DFT results

With HSE, we obtain for B$_{C}$–O$_{C}$ in diamond (C) (in its lowest form at each charge) (remark: the spin is unsure) a ΔE^f (q = -1, E$_{F}$ = E$_{v}$, hydrostatic, ΔV/V$_{0}$ = -1.5%) of 243 meV, a ΔE^f (q = -1, E$_{F}$ = E$_{v}$, hydrostatic, ΔV/V$_{0}$ = +1.5%) of -242 meV, a strain-induced change in formation energy of the defect in charge state -1 with the Fermi level at the valence band maximum, most favourable orientation, (001) biaxial strain of -2% of 224 meV, a strain-induced change in formation energy of the defect in charge state -1 with the Fermi level at the valence band maximum, most favourable orientation, (001) biaxial strain of +2% of -933 meV, a ΔE$_{form}$ (-1% strain, uniaxial stress ∥ [110], q = -1, E$_{F}$ at VBM, most stable orientation) of -60 meV and a ΔE$_{form}$ (+1% strain, uniaxial stress ∥ [110], q = -1, E$_{F}$ at VBM, most stable orientation) of -275 meV.
Calculations on Na$_{Mg}$–Ti$_{Mg}$ in rocksalt MgO (in its lowest form at each charge) with HSE (remark: the supercell may bias an open shell's anisotropy; not checked against measurements) yield a ΔE^f (q = 0, hydrostatic, ΔV/V$_{0}$ = -1.5%) of 95 meV, a ΔE^f (q = 0, hydrostatic, ΔV/V$_{0}$ = +1.5%) of -92 meV, a formation energy relative to the unstrained crystal at -2% biaxial strain in the (001) plane, most stable orientation, defect charge 0 of 153 meV, a formation energy relative to the unstrained crystal at +2% biaxial strain in the (001) plane, most stable orientation, defect charge 0 of -195 meV, a strain-induced shift in formation energy for the lowest-energy defect orientation, uniaxial stress along [110], -1% strain, q = 0 of 31 meV and a strain-induced shift in formation energy for the lowest-energy defect orientation, uniaxial stress along [110], +1% strain, q = 0 of -50 meV.
Calculations on a Sb$_{Ga}$ center in zincblende GaSb (F$\bar{4}$3m, #216) (in its lowest form at each charge) with HSE (remark: not checked against measurements) yield a ΔE^f (q = +2, E$_{F}$ = E$_{v}$, hydrostatic, ΔV/V$_{0}$ = -1.5%) of 104 meV, a ΔE^f (q = +2, E$_{F}$ = E$_{v}$, hydrostatic, ΔV/V$_{0}$ = +1.5%) of -98 meV, a change in defect formation energy at -2% biaxial strain in the (001) plane for charge state +2, with the Fermi level at the VBM of 320 meV, a change in defect formation energy at +2% biaxial strain in the (001) plane for charge state +2, with the Fermi level at the VBM of 128 meV, a ΔE$_{f}$ (q = +2, E$_{F}$ = E$_{VBM}$) at -1% strain under uniaxial stress along [110] of 159 meV and a ΔE$_{f}$ (q = +2, E$_{F}$ = E$_{VBM}$) at +1% strain under uniaxial stress along [110] of 30 meV.
Calculations on Ca$_{La}$–Va$_{O}$ in rhombohedral perovskite LaAlO$_{3}$ (in its lowest form at each charge) with HSE (remark: rough, as the host's stress is far from linear; the pair may not be bound; not checked against measurements) yield a ΔE^f (q = -1, E$_{F}$ = E$_{v}$, hydrostatic, ΔV/V$_{0}$ = -1.5%) of -64 meV, a ΔE^f (q = -1, E$_{F}$ = E$_{v}$, hydrostatic, ΔV/V$_{0}$ = +1.5%) of 53 meV, a change in defect formation energy at +2% biaxial strain in the (001) plane for charge state -1, with the Fermi level at the VBM of 14 meV, a ΔE$_{form}$ (-1% strain, uniaxial stress ∥ [100], q = -1, E$_{F}$ at VBM, most stable orientation) of -111 meV and a ΔE$_{form}$ (+1% strain, uniaxial stress ∥ [100], q = -1, E$_{F}$ at VBM, most stable orientation) of -43 meV.
Calculations on an Ir$_{Ga}$ center in zincblende GaAs (F$\bar{4}$3m, #216) (in its lowest form at each charge) with HSE (remark: the spin is unsure) yield a ΔE^f (q = -1, E$_{F}$ = E$_{v}$, hydrostatic, ΔV/V$_{0}$ = -1.5%) of -7 meV, a ΔE^f (q = -1, E$_{F}$ = E$_{v}$, hydrostatic, ΔV/V$_{0}$ = +1.5%) of 7 meV, a strain-induced change in formation energy of the defect in charge state -1 with the Fermi level at the valence band maximum, most favourable orientation, (001) biaxial strain of -2% of -100 meV, a strain-induced change in formation energy of the defect in charge state -1 with the Fermi level at the valence band maximum, most favourable orientation, (001) biaxial strain of +2% of -133 meV, a ΔE$_{form}$ (-1% strain, uniaxial stress ∥ [110], q = -1, E$_{F}$ at VBM, most stable orientation) of -63 meV and a ΔE$_{form}$ (+1% strain, uniaxial stress ∥ [110], q = -1, E$_{F}$ at VBM, most stable orientation) of -32 meV.
Calculations on Y on Al's site next to interstitial O in α-Al2O3 (R-3c) (in its lowest form at each charge) with HSE (remark: not checked against measurements) yield a ΔE^f (q = 0, hydrostatic, ΔV/V$_{0}$ = -1.5%) of 560 meV, a ΔE^f (q = 0, hydrostatic, ΔV/V$_{0}$ = +1.5%) of -547 meV, a strain-induced shift in formation energy under -2% in-plane biaxial strain on (001), charge state q = 0 of 1416 meV, a strain-induced shift in formation energy under +2% in-plane biaxial strain on (001), charge state q = 0 of -1334 meV, a strain-induced shift in formation energy for the lowest-energy defect orientation, uniaxial stress along [100], -1% strain, q = 0 of 148 meV and a strain-induced shift in formation energy for the lowest-energy defect orientation, uniaxial stress along [100], +1% strain, q = 0 of -363 meV.
With HSE, we obtain for Be$_{Si}$–Mg$_{Si}$ in 4H-SiC (P6$_{3}$mc, #186) (in its lowest form at each charge) (remark: not checked against measurements) a ΔE^f (q = 0, hydrostatic, ΔV/V$_{0}$ = -1.5%) of 120 meV, a ΔE^f (q = 0, hydrostatic, ΔV/V$_{0}$ = +1.5%) of -132 meV, a strain-induced shift in formation energy under +2% in-plane biaxial strain on (001), charge state q = 0 of -313 meV, a strain-induced shift in formation energy for the lowest-energy defect orientation, uniaxial stress along [100], -1% strain, q = 0 of -62 meV and a strain-induced shift in formation energy for the lowest-energy defect orientation, uniaxial stress along [100], +1% strain, q = 0 of -115 meV.
With HSE, we obtain for Ru on Ga's site in zinc-blende GaP (F-43m) (in its lowest form at each charge) (remark: the spin is unsure; not checked against measurements) a ΔE^f (q = -1, E$_{F}$ = E$_{v}$, hydrostatic, ΔV/V$_{0}$ = -1.5%) of -30 meV, a ΔE^f (q = -1, E$_{F}$ = E$_{v}$, hydrostatic, ΔV/V$_{0}$ = +1.5%) of 28 meV, a strain-induced change in formation energy of the defect in charge state -1 with the Fermi level at the valence band maximum, most favourable orientation, (001) biaxial strain of -2% of -184 meV, a strain-induced change in formation energy of the defect in charge state -1 with the Fermi level at the valence band maximum, most favourable orientation, (001) biaxial strain of +2% of -230 meV, a ΔE$_{form}$ (-1% strain, uniaxial stress ∥ [110], q = -1, E$_{F}$ at VBM, most stable orientation) of -107 meV and a ΔE$_{form}$ (+1% strain, uniaxial stress ∥ [110], q = -1, E$_{F}$ at VBM, most stable orientation) of -47 meV.